bare Au(111) following chlorine adsorption, 13.7 × 10¹⁴ cm⁻² Cl added, reaction Cl(g) → Cl(surface), 0.87 nm^2 surface supercell / r2SCAN+rVV10 (remark: this method missed its lab check; a rebuilt layer, which a real surface needn't reach) / mean reaction energy (from zero up to this coverage): -2.20 eV
1T-HfS2 [P-3m1], Pt_i center, each chemical potential set to the energy per atom of the pure element / rev-vdW-DF2 with HSE06 band edges (remark: a lower state may be missing; not checked against measurements) / formation energy with Fermi level in mid gap: 0.69 eV / most stable charge with Fermi level in mid gap: 0.00 e
interstitial H near the interface of SiO2 on relaxed Si0.5Ge0.5(001), 0.3 Å into the Si0.5Ge0.5 from interface 1, 2 Si neighbours at charge +1, 1 Si at charge -1 / HSE06 (remark: one site in one model; this method missed its lab check; includes rebonding) / mass-weighted displacement ΔQ between the charge states (+1/-1): 7.5 amu^½ Å
In-Ga-Zn oxide (amorphous, 1:1:4 metal atomic ratio), O atom (neighbours Zn at 1.93 Å (which has 4 O), Zn at 1.97 Å (4 O), Zn at 2.01 Å (5 O), Zn at 2.01 Å (4 O)), quenched, defect-free, sample ID 5, 1 eV broadening applied, energy calibrant: measured ZnO peak / LAK with a full core hole on r2SCAN geometries (remark: such values missed their lab check; a learned potential made the glass) / onset of the O K-edge absorption (where the cross-section reaches 0.25 Mb): 531.64 eV / centroid of the O K-edge absorption (over 528 to 548 eV): 538.88 eV / peak energy of the O K-edge absorption (1st of 3 peaks): 533.2 eV / peak energy of the O K-edge absorption (2nd of 3 peaks): 536.7 eV / peak energy of the O K-edge absorption (3rd of 3 peaks): 541.7 eV
H added to a Ga vacancy near the interface of amorphous HfO2 on amorphous InGaZnO4, 1.0 Å from interface 1 on the amorphous InGaZnO4 side / r²SCAN (remark: one site in one model; one charge is only metastable; the glass itself may hold the carrier; includes a wider rearrangement of the stack; an unsure charge correction; its depth differs with its charge; the same calculation in HSE06 missed its lab check) / transition level above valence band of amorphous InGaZnO4 (+2/+1): -0.04 eV
chlorine-on-oxygen substitutional defect in InGaZnO4 (amorphous, 3 K/ps cooling) / r²SCAN (remark: a learned potential made the glass; not checked against measurements; some of the neutral vacancies are shallow in r2SCAN, and may ionise in a larger cell) / standard deviation over sites of the Fermi level, counted upwards from the conduction band minimum, at which the ion takes two electrons and parts into a neutral O vacancy and a distant ion (charge +1): 0.24 eV
solid In(C4H10NO)(Me)2 (C4H10NO has SMILES CNCCC[O-]), molecular crystal (space group P21, 2 formula units/primitive cell), hypothetical packing transplanted from the Ga analogue / r2SCAN-D4//rev-vdW-DF2 (remark: the same calculation in rev-vdW-DF2 missed its lab check on differences between like compounds; melting and decomposition are ignored; this method overstates metal-organics' vapor pressures, on average over tenfold; the real compound may be bridged, and far less volatile) / log10 of the vapor pressure in Pa (100 °C): 0.9
bare monoclinic HfO2(-111), C atom (bonded to H, 2 C and Zr; one of 5 alike) of intact adsorbed ZrCp(NMe2)3, coverage 0.76 per nm² / HSE06 ΔSCF on r2SCAN+rVV10 geometries (remark: its lab check passed, but had no case like this) / core-level C 1s binding energy (from the vacuum level of the adsorbate-free surface, calibrated to one measured line): 289.85 eV
diamond-cubic Ge [Fd-3m], F_i–F_i, at the measured lattice, charge 0, C2h symmetry, local vibrational mode: the 4th highest of 4, mostly of atoms other than the defect's F and F / r²SCAN (remark: the cell may be too small) / harmonic wavenumber: 306 cm-1
glassy ZrSiO4, one Ar atom, lowest-energy interstitial site of one cell, centre 2.8 Å from the nearest pristine host atom, shortest contact with the host Ar···O 2.91 Å / r2SCAN+rVV10 (remark: not checked against measurements; a learned potential made the glass) / solution energy (from the free gas, negative if bound): -0.12 eV / zero-point correction to the solution energy: 0.02 eV
*AlH(CH3)2Cl + *Cu → *AlH(CH3)Cl + *Cu(CH3) on CuAl(001) (η2, Al/Cu-terminated, cell axes b < c < a) / harmonic transition-state theory on r2SCAN+rVV10//rev-vdW-DF2 (remark: the same calculation in rev-vdW-DF2 missed its lab check on barriers; the saddle is only one stage's, and another may be higher; DFT didn't follow the whole path) / log10 of the forward rate constant in s⁻¹ (200 °C, per site at unit coverages): 6.0 / log10 of the forward rate constant in s⁻¹ (300 °C, per site at unit coverages): 7.1 / log10 of the forward rate constant in s⁻¹ (400 °C, per site at unit coverages): 7.8 / log10 of the backward rate constant in s⁻¹ (300 °C, per site at unit coverages): 1.3
interstitial O near the interface of SiO2 on Si(111), 5.6 Å into the amorphous SiO2 from interface 2, bonded to 2 Si at charge 0, bonded to 2 Si at charge -2 / HISS (remark: one site in one model; shallow levels aren't counted; the defect moves or rebonds away from this site; its depth differs with its charge) / stable charge with the Fermi level at the VBM of Si: 0.00 e / stable charge with the Fermi level at the CBM of Si: -2 e